RPBE//r2SCAN+rVV10 run on SrO-terminated tetragonal SrTiO3 (001), originally clean, after adsorbing 2.5 HBr per square nanometre, reaction HBr(g) → HBr(surface, split or whole), 1.21 nm² cell (remark: not checked against measurements) finished: mean reaction energy (from zero up to this coverage) = -2.06 eV, mean reaction energy (from 0.8 per nm² up to this coverage) = -1.88 eV
r2SCAN+rVV10 run on initially bare GaAs(110), after adsorbing 4.4 HCl per nm², reaction HCl(g) → HCl(surface, split or whole), 1.35 nm² cell (remark: this method missed its lab check on metals) finished: mean reaction energy (from zero up to this coverage) = -1.50 eV, mean reaction energy (from 2.2 per nm² up to this coverage) = -1.58 eV
RPBE//r2SCAN+rVV10 run on GaN(0001), with three F for every four top Ga atoms, after replacing 5.7 N per nm² by 3 F each, reaction N(surface) + 3/2 F2(g) → 3 F(surface) + 1/2 N2(g), 1.05 nm² cell (remark: not checked against measurements; a rebuilt layer, which a real surface needn't reach; the polar slab has an unscreened field) finished: mean reaction energy (from zero up to this coverage) = -8.83 eV
RPBE//r2SCAN+rVV10 run on partially Cl-substituted Ge(110):H (one H per top Ge atom, 8.8 H nm⁻² exchanged for Cl), reaction H(surface) + 1/2 Cl2(g) → Cl(surface) + 1/2 H2(g), 1.36 nm² cell (remark: r2SCAN+rVV10 missed its lab check on metals) finished: mean reaction energy (from zero up to this coverage) = -1.07 eV
rev-vdW-DF2//r2SCAN+rVV10 run on initially clean Si(111)-(2×2) adatom–rest-atom surface after adsorption of 5.2 F atoms per nm², reaction F(g) → F(surface), 1.53 nm² cell (remark: r2SCAN+rVV10 missed its lab check on metals; a rebuilt layer, which a real surface needn't reach) finished: mean reaction energy (from zero up to this coverage) = -5.70 eV
r2SCAN+rVV10 run on bare Ru(0001) following iodine adsorption, 5.3 × 10¹⁴ cm⁻² I added, reaction HI(g) → I(surface) + 1/2 H2(g), 0.76 nm² cell (remark: this method missed its lab check) finished: mean reaction energy (from zero up to this coverage) = -2.75 eV
rev-vdW-DF2//r2SCAN+rVV10 run on bare Ag(111) following bromine adsorption, 1.2 × 10¹⁴ cm⁻² Br added, reaction Br(g) → Br(surface), 0.86 nm² cell (remark: r2SCAN+rVV10 missed its lab check) finished: mean reaction energy (from zero up to this coverage) = -2.82 eV
rev-vdW-DF2//r2SCAN+rVV10 run on initially bare rutile SnO2(110), after replacing 1.6 O per nm² by S, reaction O(surface) + 1/2 S2(g) → S(surface) + 1/2 O2(g), 1.29 nm² cell (remark: not checked against measurements; sensitive to the slab's thickness) finished: mean reaction energy (from zero up to this coverage) = 1.00 eV
r2SCAN+rVV10 run on initially bare β-Si3N4(10-10), after replacing 3.0 N per nm² by 3 Cl each, reaction N(surface) + 3 HCl(g) → 3 Cl(surface) + NH3(g), 1.32 nm² cell (remark: not checked against measurements; a rebuilt layer, which a real surface needn't reach; this coverage is unstable against its neighbours, or a lower structure was missed) finished: mean reaction energy (from 2.3 per nm² up to this coverage) = -0.12 eV
r2SCAN+rVV10 run on initially bare NbN(100), after replacing 1.3 N per nm² by 3 F each, reaction N(surface) + 3/2 F2(g) → 3 F(surface) + 1/2 N2(g), 0.78 nm² cell (remark: not checked against measurements) finished: mean reaction energy (from zero up to this coverage) = -11.74 eV
RPBE//r2SCAN+rVV10 run on bare Ir(100) following iodine adsorption, 13.6 × 10¹⁴ cm⁻² I added, reaction HI(g) → I(surface) + 1/2 H2(g), 1.18 nm² cell (remark: r2SCAN+rVV10 missed its lab check; a rebuilt layer, which a real surface needn't reach) finished: mean reaction energy (from zero up to this coverage) = -0.45 eV
r2SCAN+rVV10 run on 4H polytype SiC(11-20), adsorbed F coverage 29.8 nm⁻² on the initially clean surface, reaction 1/2 F2(g) → F(surface), 1.07 nm² cell (remark: this method missed its lab check on metals; a rebuilt layer, which a real surface needn't reach) finished: mean reaction energy (from zero up to this coverage) = -4.05 eV, mean reaction energy (from 22.4 per nm² up to this coverage) = -3.55 eV
HSE06//r2SCAN+rVV10 run on rearranged form of fluorinated α-Al2O3(1-102), with terminal F and bridging F, after adsorbing 4.9 HF per nm², reaction HF(g) → HF(surface, split or whole), 1.22 nm² cell (remark: not checked against measurements; a rebuilt layer, which a real surface needn't reach) finished: mean reaction energy (from zero up to this coverage) = -1.17 eV, mean reaction energy (from 3.3 per nm² up to this coverage) = -0.89 eV
rev-vdW-DF2//r2SCAN+rVV10 run on reconstructed alpha-cristobalite SiO2(101) slab with NH2, 1.2 HF per nm² adsorbed, reaction HF(g) → HF(surface, split or whole), 1.63 nm² cell (remark: not checked against measurements; the surface is metastable, as it has a lower form) finished: mean reaction energy (from zero up to this coverage) = -1.07 eV, mean reaction energy (from 0.6 per nm² up to this coverage) = -1.06 eV
r2SCAN+rVV10 run on bare Al(100) following sulfur adsorption, 3.1 × 10¹⁴ cm⁻² S added, reaction H2S(g) → S(surface) + H2(g), 1.27 nm² cell (remark: this method missed its lab check; a rebuilt layer, which a real surface needn't reach) finished: mean reaction energy (from zero up to this coverage) = -1.88 eV
r2SCAN+rVV10 run on bare Rh(111) following iodine adsorption, 1.3 × 10¹⁴ cm⁻² I added, reaction 1/2 I2(g) → I(surface), 0.75 nm² cell (remark: this method missed its lab check; its electronic state is in doubt; r2SCAN+rVV10's magnetism here may be an artefact) finished: mean reaction energy (from zero up to this coverage) = -2.52 eV
r2SCAN+rVV10 run on bare Mo(211) following sulfur adsorption, 16.5 × 10¹⁴ cm⁻² S added, reaction S(g) → S(surface), 0.97 nm² cell (remark: this method missed its lab check; a rebuilt layer, which a real surface needn't reach; r2SCAN+rVV10's magnetism here may be an artefact) finished: mean reaction energy (from zero up to this coverage) = -5.01 eV
r2SCAN+rVV10 run on hexagonal La2O3(0001), originally bare, with an adsorbed HCl density of 1.7 nm⁻², reaction HCl(g) → HCl(surface, split or whole), 1.20 nm² cell (remark: not checked against measurements) finished: mean reaction energy (from zero up to this coverage) = -2.10 eV, mean reaction energy (from 0.8 per nm² up to this coverage) = -2.21 eV
rev-vdW-DF2//r2SCAN+rVV10 run on bare Pd(111) following oxygen adsorption, 7.6 × 10¹⁴ cm⁻² O added, reaction O(g) → O(surface), 0.79 nm² cell (remark: r2SCAN+rVV10 missed its lab check; a rebuilt layer, which a real surface needn't reach; its electronic state is in doubt; r2SCAN+rVV10's magnetism here may be an artefact) finished: mean reaction energy (from zero up to this coverage) = -4.15 eV